According to RPBE, the (113) face of Ho2PtGa8 intermetallic (space group #123) has a N adsorption energy (RPBE) of -0.18 eV.